Calculated properties

When Y3CrPd12 (P4/mmm) is calculated with r2SCAN, the electrons per atom (filled shells, Y 4d) is 2.0, the band centre from the Fermi level (filled shells, Y 4d) is -2.85 eV, the electrons per atom (filled shells, Cr 3d) is 4.8, the band centre from the Fermi level (filled shells, Cr 3d) is -1.73 eV, the electrons per atom (filled shells, Pd 4d) is 9.4 and the band centre from the Fermi level (filled shells, Pd 4d) is -2.61 eV.

When PuSrCs₂O₄ (P2/m) is calculated with r2SCAN+U, the electrons per atom (filled shells, Cs 5p) is 5.9, the band centre from the valence band top (filled shells, Cs 5p) is -8.98 eV, the electrons per atom (filled shells, Pu 6d) is 1.5, the band centre from the valence band top (filled shells, Pu 6d) is -2.72 eV, the electrons per atom (filled shells, Pu 5f) is 4.8 and the band centre from the valence band top (filled shells, Pu 5f) is -1.02 eV.

We ran r2SCAN+rVV10 on BaAu4Sb4 (P42/n) and found that its electrons per atom (filled shells, Ba 5p) is 6.0, its band centre from the Fermi level (filled shells, Ba 5p) is -14.10 eV, its electrons per atom (filled shells, Au 5d) is 9.7, its band centre from the Fermi level (filled shells, Au 5d) is -4.76 eV, its electrons per atom (filled shells, Sb 5s) is 1.8 and its band centre from the Fermi level (filled shells, Sb 5s) is -9.30 eV.

We ran r2SCAN on CaLaPd2Zn2 (P-3m1) and found that its electrons per atom (filled shells, La 5d) is 2.3, its band centre from the Fermi level (filled shells, La 5d) is -2.29 eV, its electrons per atom (filled shells, La 4f) is 0.2, its band centre from the Fermi level (filled shells, La 4f) is -2.02 eV, its electrons per atom (filled shells, Pd 4d) is 9.5 and its band centre from the Fermi level (filled shells, Pd 4d) is -3.15 eV.

We ran r2SCAN+rVV10 on C3H7NO2S (P21/c) and found that its electrons per atom (filled shells, N 2p) is 3.9, its band centre from the valence band top (filled shells, N 2p) is -6.78 eV, its electrons per atom (filled shells, S 3p) is 4.3 and its band centre from the valence band top (filled shells, S 3p) is -2.16 eV.

We ran r2SCAN on Ir₄Rh₃Cr₂ (C2/m) and found that its electrons per atom (filled shells, Cr 3d) is 5.0, its band centre from the Fermi level (filled shells, Cr 3d) is -2.23 eV, its electrons per atom (filled shells, Rh 4d) is 8.2, its band centre from the Fermi level (filled shells, Rh 4d) is -3.29 eV, its electrons per atom (filled shells, Ir 5d) is 7.8 and its band centre from the Fermi level (filled shells, Ir 5d) is -3.59 eV.

When SnGa₃Ni₄La₂ (P-4m2) is calculated with r2SCAN, the electrons per atom (filled shells, La 5d) is 2.2, the band centre from the Fermi level (filled shells, La 5d) is -2.64 eV, the electrons per atom (filled shells, La 4f) is 0.2, the band centre from the Fermi level (filled shells, La 4f) is -1.67 eV, the electrons per atom (filled shells, Ni 3d) is 8.9 and the band centre from the Fermi level (filled shells, Ni 3d) is -1.82 eV.

We ran r2SCAN+U on RaCu3O4 (Cmmm) and found that its electrons per atom (filled shells, Cu 3d) is 9.2, its band centre from the valence band top (filled shells, Cu 3d) is -3.99 eV, its electrons per atom (filled shells, O 2p) is 5.2 and its band centre from the valence band top (filled shells, O 2p) is -3.04 eV.

When Y2Ru2Si2C (C2/m) is calculated with r2SCAN, the electrons per atom (filled shells, C 2p) is 3.1 and the band centre from the Fermi level (filled shells, C 2p) is -4.52 eV.

When LuB12 (Fm-3m) is calculated with r2SCAN, the electrons per atom (filled shells, Lu 5d) is 2.0, the band centre from the Fermi level (filled shells, Lu 5d) is -4.98 eV, the electrons per atom (filled shells, Lu 4f) is 14, the band centre from the Fermi level (filled shells, Lu 4f) is -4.82 eV, the electrons per atom (filled shells, B 2p) is 2.4 and the band centre from the Fermi level (filled shells, B 2p) is -5.30 eV.

We ran r2SCAN on Ca₂Cs₂Si₃O₉ (Pc) and found that its electrons per atom (filled shells, Cs 5p) is 5.9, its band centre from the valence band top (filled shells, Cs 5p) is -6.57 eV, its electrons per atom (filled shells, Si 3p) is 0.9, its band centre from the valence band top (filled shells, Si 3p) is -3.84 eV, its electrons per atom (filled shells, O 2p) is 5.2 and its band centre from the valence band top (filled shells, O 2p) is -1.98 eV.

When Sn₁₃Ir₄Nd₃ (Pm-3n) is calculated with r2SCAN, the electrons per atom (filled shells, Sn 5p) is 2.5 and the band centre from the Fermi level (filled shells, Sn 5p) is -3.38 eV.

When RuFeHf₂ (P4/mmm) is calculated with r2SCAN, the electrons per atom (filled shells, Hf 5d) is 3.0, the band centre from the Fermi level (filled shells, Hf 5d) is -2.58 eV, the electrons per atom (filled shells, Fe 3d) is 6.9, the band centre from the Fermi level (filled shells, Fe 3d) is -1.58 eV, the electrons per atom (filled shells, Ru 4d) is 7.4 and the band centre from the Fermi level (filled shells, Ru 4d) is -2.71 eV.

When UCr₂Na₂Se₆ (C2/m) is calculated with r2SCAN, the electrons per atom (filled shells, Cr 3d) is 4.7, the band centre from the valence band top (filled shells, Cr 3d) is -2.47 eV, the electrons per atom (filled shells, U 6d) is 2.4, the electrons per atom (filled shells, U 5f) is 2.9, the band centre from the valence band top (filled shells, U 5f) is -0.70 eV and the electrons per atom (filled shells, Se 4p) is 4.6.

When CoPr₂BaS₅ (I4/mcm) is calculated with r2SCAN, the electrons per atom (filled shells, Ba 5p) is 6.0, the band centre from the valence band top (filled shells, Ba 5p) is -12.63 eV, the electrons per atom (filled shells, Pr 5d) is 1.8, the electrons per atom (filled shells, Co 3d) is 7.4, the band centre from the valence band top (filled shells, Co 3d) is -2.41 eV and the electrons per atom (filled shells, S 3p) is 4.9.

We ran r2SCAN+U on Sn₂PuNaCl₈ (P-1) and found that its electrons per atom (filled shells, Pu 6d) is 1.7, its electrons per atom (filled shells, Pu 5f) is 5.2, its band centre from the valence band top (filled shells, Pu 5f) is -0.56 eV, its electrons per atom (filled shells, Sn 5s) is 1.9, its band centre from the valence band top (filled shells, Sn 5s) is -4.58 eV and its electrons per atom (filled shells, Sn 5p) is 1.3.